Simulation summary

Task: estimate the DFT-r2SCAN result for YbBe2P2 (space group P-3m1) (no spin).
Answer: ρ 5.43 g/cm³, cohesive energy 4.17 eV/atom and density of states at the Fermi level 0.29 per eV per atom

Task: estimate the r2SCAN+rVV10 with independent particles and r2SCAN+rVV10's gap, where absorption reaches 1 per μm result for PbCO₃ (space group R3m, no. 160) (gap: own, wavelength: 589, thickness: 500) (remark: by direct transitions alone, 0.16 eV above the indirect gap).
Answer: threshold energy hν for an absorption coefficient of 1 per micron 4.04 eV